Simulation summary

When Nd₅Ir₃ in P4/ncc is calculated with r2SCAN, the states at the Fermi level per eV per atom of its element (Nd 5d) is 0.82 and the states at the Fermi level per eV per atom of its element (Ir 5d) is 0.25.
We ran r2SCAN on Sc₈CN₃ in R3̄m and found that its states at the Fermi level per eV per atom of its element (Sc 3d) is 0.81, its states at the Fermi level per eV per atom of its element (C 2p) is 0.049 and its states at the Fermi level per eV per atom of its element (N 2p) is 0.027.
We ran r2SCAN on BaIn₂GaGe in Imm2 and found that its states at the Fermi level per eV per atom of its element (Ba 5d) is 0.20, its states at the Fermi level per eV per atom of its element (In 5s) is 0.049, its states at the Fermi level per eV per atom of its element (In 5p) is 0.15, its states at the Fermi level per eV per atom of its element (Ga 4s) is 0.079, its states at the Fermi level per eV per atom of its element (Ga 4p) is 0.22 and its states at the Fermi level per eV per atom of its element (Ge 4s) is 0.036.
We ran r2SCAN on ZrPt₄ in Imma and found that its states at the Fermi level per eV per atom of its element (Zr 4d) is 0.30 and its states at the Fermi level per eV per atom of its element (Pt 5d) is 0.54.
When Zr2FeRu in P4/mmm is calculated with r2SCAN, the states at the Fermi level per eV per atom of its element (Zr 4d) is 0.29, the states at the Fermi level per eV per atom of its element (Fe 3d) is 0.30 and the states at the Fermi level per eV per atom of its element (Ru 4d) is 0.26.
We ran r2SCAN+rVV10 on InSn₄Te₅ in Immm and found that its states at the Fermi level per eV per atom of its element (In 5s) is 0.53, its states at the Fermi level per eV per atom of its element (In 5p) is 0.11, its states at the Fermi level per eV per atom of its element (Sn 5s) is 0.046, its states at the Fermi level per eV per atom of its element (Sn 5p) is 0.13, its states at the Fermi level per eV per atom of its element (Te 5s) is 0.018 and its states at the Fermi level per eV per atom of its element (Te 5p) is 0.20.
We ran r2SCAN on V₅Mo₂ in C2/m and found that its states at the Fermi level per eV per atom of its element (V 3d) is 1.18 and its states at the Fermi level per eV per atom of its element (Mo 4d) is 0.50.
We ran r2SCAN on V₃Cu₂N in P4₁32 and found that its states at the Fermi level per eV per atom of its element (V 3d) is 1.25, its states at the Fermi level per eV per atom of its element (Cu 3d) is 0.26 and its states at the Fermi level per eV per atom of its element (N 2p) is 0.10.
We ran r2SCAN on Zr₂Bi in C2/m and found that its states at the Fermi level per eV per atom of its element (Zr 4d) is 0.61, its states at the Fermi level per eV per atom of its element (Bi 6s) is 0.012 and its states at the Fermi level per eV per atom of its element (Bi 6p) is 0.062.
We ran r2SCAN on CaY₃Mg₂ in P4/mmm and found that its states at the Fermi level per eV per atom of its element (Ca 3d) is 0.66 and its states at the Fermi level per eV per atom of its element (Y 4d) is 1.52.
When VRh₂Zn in Pmmm is calculated with r2SCAN, the states at the Fermi level per eV per atom of its element (V 3d) is 0.78, the states at the Fermi level per eV per atom of its element (Rh 4d) is 0.41 and the states at the Fermi level per eV per atom of its element (Zn 3d) is 0.006.
We ran r2SCAN on CoNi2PdAl4 in R-3m and found that its states at the Fermi level per eV per atom of its element (Co 3d) is 0.52, its states at the Fermi level per eV per atom of its element (Ni 3d) is 0.49, its states at the Fermi level per eV per atom of its element (Pd 4d) is 0.30 and its states at the Fermi level per eV per atom of its element (Al 3p) is 0.24.
When Y₂SnSe in I4₁/amd is calculated with r2SCAN+rVV10, the states at the Fermi level per eV per atom of its element (Y 4d) is 0.20, the states at the Fermi level per eV per atom of its element (Sn 5s) is 0.001, the states at the Fermi level per eV per atom of its element (Sn 5p) is 0.20 and the states at the Fermi level per eV per atom of its element (Se 4p) is 0.040.
We ran r2SCAN on Y3Rh2Ge7 in Cmmm and found that its states at the Fermi level per eV per atom of its element (Y 4d) is 0.53, its states at the Fermi level per eV per atom of its element (Rh 4d) is 0.49, its states at the Fermi level per eV per atom of its element (Ge 4s) is 0.064 and its states at the Fermi level per eV per atom of its element (Ge 4p) is 0.32.
When MgZn2-type YbOs₂ is calculated with r2SCAN, the states at the Fermi level per eV per atom of its element (Yb 5d) is 0.28, the states at the Fermi level per eV per atom of its element (Yb 4f) is 2.00 and the states at the Fermi level per eV per atom of its element (Os 5d) is 0.95.
When TiIr2Pd in P4/mmm is calculated with r2SCAN, the states at the Fermi level per eV per atom of its element (Ti 3d) is 0.25, the states at the Fermi level per eV per atom of its element (Ir 5d) is 0.61 and the states at the Fermi level per eV per atom of its element (Pd 4d) is 0.26.